Calculated properties

rVV10 predicts that BiSe2 (P-1, No. 2) (under an applied pressure of 4 GPa) has a longest distance from Bi to its first shell of neighbours of 3.280 Å and a change in volume of -11.60 %.